Simulation summary

formula	symmetry	case	theory	remark	result
CaNbO3	R3c	Fe substituting for Ca, 1 in 6	r2SCAN+rVV10	doubtful	net μ_spin per cell 0.752 μ_B
ferroelectric LiNbO3	R3c	Sb substituting for Li, 1 in 8	DFT (LDA)	doubtful	net μ_spin per cell 0.003 μ_B
RuAl2	I4/mmm, #139	Co-for-Al substitution, site fraction 1/32	r2SCAN+rVV10	doubtful: the moment doesn't fit the electron count, so bands are partly filled on this k-mesh	net μ_spin per cell 0.707 μ_B; maximum local spin moment 1.450 μ_B
In7GaTe2Se6	Pm, #6	neutral vacancy on the In sublattice (site 2 of 7), supercell of 32 atoms	r2SCAN+D3(BJ)	doubtful	net μ_spin per cell 0.433 μ_B; maximum local spin moment 0.043 μ_B
GaS	R-3m, #166	vanadium-for-S substitution, doped with 12.5% vanadium	r2SCAN+D3(BJ)	doubtful: the moment doesn't fit the electron count, so bands are partly filled on this k-mesh	net μ_spin per cell 2.44 μ_B; maximum local spin moment 2.333 μ_B
La2PbCl2	P-3m1, #164	neutral Cl on the Pb site, supercell of 30 atoms	rVV10	-	net μ_spin per cell 0.902 μ_B; maximum local spin moment 0.065 μ_B
keatite (SiO2)	P43212, #96	Fe-for-Si substitution (site 1 of 2), site fraction 1/12	r2SCAN+SOC	-	net μ_spin per cell 3.999 μ_B; maximum local spin moment 3.283 μ_B; maximum on-site orbital magnetic moment (absolute value) 0.007 μ_B
Cd2ZnSSe2	Pm, #6	neutral vacancy on the Cd sublattice (site 2 of 4), supercell of 48 atoms	BEEF-vdW	doubtful: the moment doesn't fit the electron count, so bands are partly filled on this k-mesh	net μ_spin per cell 0.748 μ_B; maximum local spin moment 0.097 μ_B
Al2B5N7	R3m, #160	Zn-for-B substitution (site 2 of 5), doped with 20% zinc	DFT (LDA)	doubtful	net μ_spin per cell 0.240 μ_B; maximum local spin moment 0.209 μ_B
GeAl2O4	Ama2	neutral Ge vacancy, 42-atom cell	DFT-PBEsol	-	net μ_spin per cell 0.000 μ_B; maximum local spin moment 0.169 μ_B
AgCoF4	Cmmm	Sn substituting for Co, 1 in 4	DFT-HSE06	not the ground state	net μ_spin per cell 11 μ_B; maximum local spin moment 3.256 μ_B
2H-NbS2	-	vanadium-for-Nb substitution, site fraction 1/8	rVV10	doubtful	net μ_spin per cell 2.278 μ_B